Computed values

| Compound | Case | Functional | Remark | E$_b$(F) referenced to F interstitial 5.1 Å inside a-InGaZnO$_4$, bound > 0, E$_F$ = E$_V$ of a-InGaZnO$_4$ [eV] | Binding energy (positive if bound) relative to interstitial F 5.1 Å into the amorphous InGaZnO$_4$, Fermi level at mid-gap of amorphous InGaZnO$_4$ [eV] | F binding energy relative to interstitial F 5.1 Å into a-InGaZnO$_4$, positive if bound, E$_F$ at the CBM of a-InGaZnO$_4$ [eV] |
|---|---|---|---|---|---|---|
| missing O atom with F added, near the boundary of amorphous SiO$_2$ on amorphous InGaZnO$_4$ | d$_{int}$ = 6.3 Å (in a-InGaZnO$_4$, from interface #2) | HSE06 | one site in one model; an unsure charge correction; a lower structure may be missing; not checked against measurements | -1.42 | 1.21 | 1.61 |